## monoclinic Cu11Zn (P2/m)
r²SCAN results
free-carrier plasma energy without interband screening: 8.79 eV
lowest unscreened intraband plasma energy over electric-field directions: 8.64 eV
lowest plasmon excitation energy: 10.41 eV
localised surface plasmon Q factor (−ε_1/ε_2) for 633 nm light: 1.7
percentage of solar radiation absorbed by an opaque slab: 18 %
light transmittance τ_v of a 10 nm layer: 42 %